Calculated properties

thermal ALD of MoSi2 on Si-terminated hexagonal MoSi2(10-11) from MoI4, then SiH3N(CH3)2, doses: 10 Pa for 2 s then 100 Pa for 10 s, with 5 s purges by a mean-field microkinetic model on optB88-vdW//rev-vdW-DF2 (worse than guessing on published processes) (remark: this model missed its lab check; growth from the precursor alone may be false; saturation is unsure, as dense layers rebuild the surface; no growth of MoSi2, with solid MoC favoured; that may be false, as this functional puts deposition too far uphill) -> net Mo GPC at 100 °C 0.082 atoms/nm², net Si GPC at 100 °C 0.025 atoms/nm²
thermal ALD of Mo5Si3 on Si-terminated Mo5Si3(110) from MoH2Cp2, then Si2Cl6, then H2, doses: 10 Pa for 2 s then 100 Pa for 10 s then 100 Pa for 10 s, with 5 s purges by a mean-field microkinetic model on RPBE//rev-vdW-DF2 (worse than guessing on published processes) (remark: this model missed its lab check; the model has no sink for the precursor's carbon, so any that stays limits growth; no growth of Mo5Si3, with solid C favoured; that may be false, as this functional puts deposition too far uphill) -> net Mo GPC at 100 °C 0.00 atoms/nm², net Si GPC at 100 °C 0.00 atoms/nm², net Mo GPC at 200 °C 0.00 atoms/nm², net Si GPC at 200 °C 0.00 atoms/nm², net Mo GPC at 300 °C 0.00 atoms/nm², net Si GPC at 300 °C 0.00 atoms/nm²
Mo deposition on an Mo(111) substrate by thermal ALD with sequential exposures to MoF$_6$ and then N$_2$H$_4$, doses: 10 Pa for 2 s then 100 Pa for 10 s, with 5 s purges by a mean-field microkinetic model on r²SCAN+rVV10//rev-vdW-DF2 (worse than guessing on published processes) (remark: this model missed its lab check; saturation is unsure, as dense layers rebuild the surface; no growth of Mo, with solid MoN favoured; that may be false, as this functional puts deposition too far uphill) -> net Mo GPC at 100 °C 0.00 atoms/nm², net Mo GPC at 200 °C 0.00 atoms/nm²
thermal ALD of Mo2N on Mo/N-terminated β-Mo2N(001) from Mo(CO)6, then (CH3)2NNH2, doses: 10 Pa for 2 s then 100 Pa for 10 s, with 5 s purges by a mean-field microkinetic model on optB88-vdW//rev-vdW-DF2 (worse than guessing on published processes) (remark: this model missed its lab check; the model lacks some of a nitride's states, so a lack of growth may be false; growth from the precursor alone may be false; the model has no sink for the precursor's carbon, so any that stays limits growth; saturation is unsure, as dense layers rebuild the surface; no growth of Mo2N, with solid C favoured; that may be false, as this functional puts deposition too far uphill; the precursor alone deposits more if its residues can form a compound; not yet steady) -> net Mo GPC at 300 °C 0.00 atoms/nm², net N GPC at 300 °C 0.00 atoms/nm²